DFT results

orthorhombic Cs2HfS3 (Cmcm), temperature: 50
functional: Boltzmann equation in r2SCAN+rVV10
r2SCAN BTE lattice thermal conductivity at 50 K, averaged over x, y and z: 3.48 W/(m K)
lattice contribution to the thermal conductivity along the least conducting axis at 50 K, calculated by solving the BTE with the r²SCAN functional: 2.82 W/(m K)
lattice thermal conductivity anisotropy ratio κ_max/κ_min at 50 K (BTE, r2SCAN): 1.52
r2SCAN BTE mode-averaged phonon linewidth normalized by frequency at 50 K: 0.75 %
wave-like tunneling fraction of the lattice thermal conductivity at 50 K from the Boltzmann transport equation with r2SCAN: 0.95 %

orthorhombic K2SiAs2 (Ibam), temperature: 50
functional: Boltzmann equation in r2SCAN
r2SCAN BTE lattice thermal conductivity at 50 K, averaged over x, y and z: 12.05 W/(m K)
lattice contribution to the thermal conductivity along the least conducting axis at 50 K, calculated by solving the BTE with the r²SCAN functional: 6.99 W/(m K)
lattice thermal conductivity anisotropy ratio κ_max/κ_min at 50 K (BTE, r2SCAN): 2.74
r2SCAN BTE mode-averaged phonon linewidth normalized by frequency at 50 K: 0.32 %
wave-like tunneling fraction of the lattice thermal conductivity at 50 K from the Boltzmann transport equation with r2SCAN: 0.20 %